Simulation summary

At the r2SCAN+rVV10 level, a surface Zn atom (bonded to 3 O, and to Cl of the adsorbate; 1.3 Å below the adsorbate-free surface's top heavy atom) beside reacted SiHCl3 (split into Cl2HSi (on O) and Cl (on Zn)) on hydroxylated wurtzite ZnO(0001) with a bridging OH density of 5.6 × 10¹⁴ cm⁻² (adsorbed at an areal density of 0.92/nm²) (remark: the slab has an unscreened polarization field; other products may be lower) shows a shortest bond length Zn-O of 1.96 Å, a longest bond length Zn-O of 1.98 Å and a bond length Zn-Cl (to the adsorbate) of 2.27 Å.